Computed values

Formula	Symmetry	Theory	Real dielectric function ε1(633 nm)	Absorptive part ε2 of the complex permittivity for 633 nm light
tetragonal Nb2Rh9Pd	No. 123	DFT-r2SCAN	-8.7	46
monoclinic Sc2Mo3Si4	No. 14	DFT-r2SCAN	5.0	21
hexagonal LaCu2Sn	No. 194	DFT-r2SCAN	4.4	19
rhombohedral chromium sesquiselenide	-	DFT-r2SCAN	10	7.7
orthorhombic Rh6AuZn5	No. 71	DFT-r2SCAN	-3.4	18
orthorhombic AgAlSbS4	No. 74	DFT-r2SCAN	8.0	1.5
V2CrB2	P4/mbm	DFT-r2SCAN	4.4	25
orthorhombic Th3AgC	No. 63	DFT-r2SCAN	-10	21